Computed values

cubic BAs [F-43m], C on As's site next to Si on B's site, charge 0, C3v symmetry, atom: the defect's Si, with 1 C, 3 As and 3 B as neighbours / DFT (r2SCAN) / on-site force constant along the stiffest axis (all other atoms fixed) 21.3 eV/Å² / second-largest eigenvalue of the single-atom Hessian (all other atoms frozen) 17.7 eV/Å² / on-site IFC (softest axis, other atoms fixed) 17.7 eV/Å²
In_6 on clean C54 TiSi2(001), lowest form found, unreacted with the surface / DFT (PBEsol) (remark: the same calculation in r2SCAN+rVV10 missed its lab check; rests on an intact structure that is metastable against reacting with the surface; the thin slab distorts; the surface is metastable, as it has a lower form) / energy gain per atom on clustering of isolated adatoms (positive if clustering is favourable) 0.31 eV / energy required to detach a single atom from the cluster onto the bare surface as an isolated adatom 0.53 eV / splitting energy into 4-atom + 2-atom adsorbed clusters 0.34 eV / splitting energy into 3-atom + 3-atom adsorbed clusters 0.60 eV
Ge(100)-(2×1), with one Cl on each dimer atom, surface Ge atom (bonded to 2 Ge, and to 2 O of the adsorbate; 3.6 Å below the adsorbate-free surface's top heavy atom) beside reacted RuO4 (inserted into a surface bond), coverage 0.78 per nm² / r²SCAN+rVV10 (remark: other products may be lower) / d_min(Ge–Ge) 2.38 Å / d_max(Ge–Ge) 2.50 Å / d_min(Ge_surf–O_ads) 1.81 Å / longest Ge–O(ads) bond length 1.86 Å
MgO, Sc_Mg–H_i complex, charge +1, spin 1/2, about C3v symmetry, nucleus: Mg with 1 H at 1.88 Å and 6 O at 2.04 to 2.24 Å, 1.88 Å from the atom with the most spin, mean of 3 alike / r²SCAN on HSE06 geometries (remark: this charge is never the stable one) / ²⁵Mg nuclear quadrupole coupling constant 0.52 MHz / atomic spin population (Voronoi partitioning) -0.002 electrons
bare TiN(100), etch step *NH2 + *NH → *N + NH3(g) (NH3 forming from NH2 and a neighbouring NH; once the site has reacted with 3 HF), 1.16 nm² cell / RPBE//r²SCAN+rVV10 (remark: not checked against measurements; the initial surface may have a lower form; the reference surface relaxed to a lower form) / reaction energy to the separated products 0.00 eV
NH2 + H on Si(100)-(2×1), one each per dimer, NH2 same-side along the row, recoil ejection of Si from the surface, kick along the outward normal to the Si atom, which has 4 Si-Si bonds to the surface and lies 3.49 Å below the highest atom, 1.18 nm² cell at 0 K, one trajectory after a recoil of 13.48 eV / r²SCAN molecular dynamics / max. Si restoring force 6.02 eV/Å / vertical distance risen by Si at the point of strongest force 0.80 Å / polar angle of the outgoing velocity as the Si comes free 21 deg / parallel kinetic energy E∥ of Si on clearing the surface 0.21 eV / substrate kinetic energy as the silicon atom escapes from the surface 1.56 eV / maximum substrate atom displacement at the moment of Si escape 2.84 Å
N dopant at the O site of amorphous In-Zn-O with cation ratio In:Zn = 1:1 / DFT (r2SCAN) (remark: a learned potential made the glass; not checked against measurements, and a related check on crystals missed; the sites that gave a value needn't be typical) / standard deviation σ of the site-resolved reaction energies for filling oxygen vacancies of charge 0 from ½N2 to give defects of charge -1 with the Fermi level at the bottom of the conduction band 0.34 eV
a-Al2SiO5, one Kr atom, at one cell's bottleneck, in a ring of 3 Al, 3 Si and 6 O atoms, centred 2.19 Å from the nearest atom of the undisturbed glass, closest contact Kr to O 2.56 Å / r²SCAN+rVV10 (remark: not checked against measurements; a learned potential made the glass; bonds of the glass change; counted from a lower form of the glass) / Ea for diffusion (highest transition state on the easiest route through the glass vs. the most stable site) 2.56 eV
gaseous TaCl2Br2, name: dibromodichlorotantalum / G0W0@ωB97X-D3(BJ)//ωB97X-D3(BJ) (remark: not checked against measurements) / ionization energy of occupied level 1, counted from the highest, degenerate levels grouped 7.4 eV / ionization energy of occupied level 2, counted from the highest, degenerate levels grouped 11.0 eV / ionization energy of occupied level 3, counted from the highest, degenerate levels grouped 11.4 eV / ionization energy of occupied level 4, counted from the highest, degenerate levels grouped 11.6 eV / ionization energy of occupied level 5, counted from the highest, degenerate levels grouped 12.1 eV / ionization energy of occupied level 6, counted from the highest, degenerate levels grouped 12.3 eV
BiSbTe3 [P2/m], point defect Ru_Sb, an ordered alloy / r²SCAN+rVV10 / Q_Bader(Ru), q = 0 0.16 e / Q_Bader(Ru), q = -1 0.08 e
near-interface O vacancy in the Al-doped HfO2/SiO2/Si(001) gate stack, 0.8 Å into the amorphous SiO2 from interface 2, the first interface of SiO2 with HfO2, total charge 0, reaction: Si-Si + H2O → Si-OH + H-Si / r²SCAN+rVV10 + transition-state theory with a kT/h prefactor (remark: one path at one site in one model; an end point may not be fully relaxed; not checked against measurements) / lg(kf/s⁻¹), ZPE-corrected, at 125 °C -5.1 / lg(kf/s⁻¹), ZPE-corrected, at 400 °C 2.5 / log10 of the ZPE-corrected reverse rate constant in s⁻¹ at 125 °C -22.5 / log10 of the ZPE-corrected reverse rate constant in s⁻¹ at 400 °C -7.8
ordered Hf0.5Zr0.5O2 [Pc], Mg_Hf–Y_Hf complex, polar orthorhombic phase, Hf and Zr in alternate (001) planes, charge 0, spin 1/2, about C1 symmetry, nucleus: Zr with 7 O at 2.05 to 2.27 Å, 2.09 Å from the atom with the most spin / hybrid DFT (HSE06) (remark: a lower, rearranged state exists) / ⁹¹Zr nuclear quadrupole coupling constant (NQCC) 25.1 MHz / asymmetry of the EFG tensor 0.77 / atomic spin population (Voronoi partitioning) -0.015 electrons / PAW-sphere s spin population of the atom -0.003 electrons / l = 1 component of the spin population in the atom's PAW sphere -0.001 electrons / d-projected spin magnetization within the atom's PAW sphere -0.012 electrons
gaseous Rh(hfac)(C2H4), name: (ethylene)(hexafluoroacetylacetonato)rhodium / G0W0@ωB97X-D3(BJ)//ωB97X-D3(BJ) (remark: not checked against measurements) / ionization energy of occupied level 31, counted from the highest, degenerate levels grouped 24.7 eV / ionization energy of occupied level 32, counted from the highest, degenerate levels grouped 25.6 eV / ionization energy of occupied level 33, counted from the highest, degenerate levels grouped 32.8 eV / ionization energy of occupied level 34, counted from the highest, degenerate levels grouped 38.3 eV / ionization energy of occupied level 35, counted from the highest, degenerate levels grouped 41.0 eV
amorphous SiO2 with a surface OH density of 4.1 nm⁻², reaction (O)2Al(OiPr)* + H2O → (O)2Al(OH)* + iPrOH (co-reactant's ligand exchange; following O-H* + AlMe2(OiPr) → O-AlMe(OiPr)* + CH4 and then O-H* + O-AlMe(OiPr)* → (O)2Al(OiPr)* + CH4; the grafted Al is bonded to two O, one OH and one Si of the surface), 1.45 nm² cell / r²SCAN+rVV10 (remark: one patch of a glass that a learned potential made) / slab HOMO energy vs. vacuum before reaction -7.18 eV / lowest unoccupied energy level of the starting slab with respect to vacuum -1.46 eV / outward dipole change Δμ per cell (TS − initial surface) -0.07 e Å
otherwise clean GaN(10-10), reaction SiH3* → SiH2* + H* (decomposition of an adsorbed fragment; the group's H moves to a surface Ga atom that is three or more bonds from its site, and its Si atom bonds to a surface N atom that is two bonds from its site) at two bonded surface atoms (Ga-H and N-SiH3), 1.32 nm² cell / r²SCAN+rVV10 / formed H-Ga bond length in the final state (FS) 1.55 Å / formed Si-N bond length in the final state (FS) 1.82 Å
(CH3)3CNH2 adsorbed on Rh(111) precovered with 2.5 Me-amd per nm², 1.57 nm² cell, Me-amd: N,N'-dimethylacetamidinate / RPBE//rev-vdW-DF2 (remark: the same calculation in rev-vdW-DF2 missed its lab check on clean surfaces; the clean surface's cell may differ in width) / shift in adsorption energy vs. the clean surface (positive if weaker) 1.37 eV
Si2H6(ads) on (Ni,Si)-terminated NiSi(111) with PF3(ads) already present at 2.6 nm⁻², 1.16 nm² cell / rev-vdW-DF2 / longest silicon-hydrogen bond length in the adsorbate 1.51 Å / Si–Si bond length in the adsorbate 2.35 Å
dissociation step *CoH(PF3)3 → *CoH(PF3)2 + *PF3 on the (0001) facet of Co / harmonic transition-state theory on optB88-vdW//rev-vdW-DF2 (remark: the same calculation in rev-vdW-DF2 missed its lab check on barriers) / base-10 logarithm of the forward reaction rate constant in s⁻¹ at 200 °C 7.4 / base-10 logarithm of the forward reaction rate constant in s⁻¹ at 300 °C 8.3 / base-10 logarithm of the forward reaction rate constant in s⁻¹ at 400 °C 8.9 / log10 of the site-normalized backward rate constant in s⁻¹ at unit coverages, 300 °C 7.1
polar orthorhombic (Pca21) ZrO2 with uncompensated vacancies on 3.12% of the O sites, (001) film at 0% biaxial strain, Zr32O62 cell, uniform polarization reversal with oxygen crossing the cation planes, through Pbcm / r²SCAN+rVV10 (remark: this method missed its lab check; real films switch at far lower fields) / intrinsic coercive field from the maximum slope of the switching path, forward 12.4 MV/cm / theoretical intrinsic coercivity from the steepest slope of the polarization-reversal path, backward 12.2 MV/cm
α-BeO, point defect B_O, charge -3, no free-carrier scattering, 1e20 defects/cm³, averaged over directions / r²SCAN + T-matrix and Boltzmann transport (remark: this method missed its lab check on dopants that give free carriers; the defect's scattering is probably a little low) / drop in κ_lat at T = 300 K 62 % / Δ(1/κ) at 300 K 4.5 m K/kW
ZnO, migration of the S interstitial, path: the lowest for long-range travel, charge 0 / DFT (PBEsol) (remark: a rival form or path lies close; not checked against measurements) / ΔP_min, lowest principal value of the transition-state elastic dipole tensor less the orientational average of the ground-state one (P > 0 for expansion) -1.9 eV / second-largest eigenvalue of the migration dipole tensor P_sad − ⟨Pgs⟩, ground state averaged over its orientations, positive sign for dilation -1.6 eV / largest eigenvalue of ΔPij = Pij(saddle) − ⟨Pij(ground state)⟩ averaged over orientations (positive for lattice expansion) 5.1 eV
ZrO2:(Sc,H) in the polar Pca2₁ phase, 3.12% cation-site Sc and 1.56% anion-site H, stress-free, one quasi-random Zr31ScO63H cell, single domain, axis 1 the long one and 3 along the polarization as counted from fluorite / DFT (r2SCAN) (remark: not checked against measurements) / piezoelectric charge constant d33 -1.7 pm/V / piezoelectric charge constant d31 -3.6 pm/V / piezoelectric charge constant d32 -3.0 pm/V / piezoelectric charge constant d15 -3.6 pm/V / piezoelectric charge constant d24 8.2 pm/V / d33,f piezo coefficient of a clamped thin film (c-axis direction) -3.65 pm/V
the aqueous cleavage of the Si-Si bond of SiH(OH)-SiH2 in the ring SiH(OH)(SiH2)5 (a cluster model of amorphous silicon) by HF2⁻, 3 further explicit waters, etchant at 1 mol/L, associative path / r²SCAN-D4/SMD//B3LYP-D4 (remark: this method missed its lab check) / ΔG of the reactant complex vs. separated reactants (25 °C) 14.7 kJ/mol / Gibbs free energy of the first transition state (Si-F bond formation and 2 H transfers) relative to the separated reactants at 25 °C 39.4 kJ/mol / G(first intermediate, adduct) − G(separated reactants) at 25 °C 38.2 kJ/mol / ΔG‡ of TS2 (Si–Si scission, 25 °C) measured from the separated reactants 52.0 kJ/mol / relative Gibbs energy ΔG of INT2 (bond cleaved, incoming group bound to the central atom, 25 °C, separated reactants as zero) 43.3 kJ/mol / Gibbs free energy of TS3 (3 H transfers) relative to the separated reactants at 25 °C 35.8 kJ/mol
β-ZrF4(-111), reaction ZrH3* + F* + H2(g) → ZrH4* + HF(g) at a top Zr atom (originally bonded to 6 F), 1.80 nm² cell / RPBE//r²SCAN+rVV10 (remark: not checked against measurements) / ligand uptake energy (negative = exothermic) 1.19 eV